Simulation summary

| Formula | Space group | Case | Method | Result |
|---|---|---|---|---|
| Ba2MnTaO6 | I4/mmm | - | r²SCAN+U | cell volume per atom 13.5 A^3/atom |
| orthorhombic Ge2As3P | Pmm2 | temperature: 300 | r²SCAN+rVV10 | r2SCAN BTE lattice thermal conductivity along c at room temperature 3.13 W m-1 K-1 |
| orthorhombic LaRu2RhB2 | Cccm | - | r2SCAN meta-GGA | bulk elastic modulus 219 GPa |
| trigonal CaY3Te3I2 | P3m1 | - | r²SCAN+rVV10 | cell volume per atom 32.4 A^3/atom |